Computed values

Q: What does r2SCAN+U give for MgO<sub>10</sub>V<sub>4</sub> (Amm2)?
A: The density is 3.18 g/cm³ and the energy above competing phases is 67 meV/atom.

Q: What does r2SCAN meta-GGA give for La<sub>3</sub>Pd<sub>4</sub>Zn<sub>4</sub> (Immm)?
A: The density is 8.14 g/cm³, the energy above competing phases is -10 meV/atom, the cohesive energy is 3.82 eV/atom and the states at Fermi level is 0.49 per eV per atom.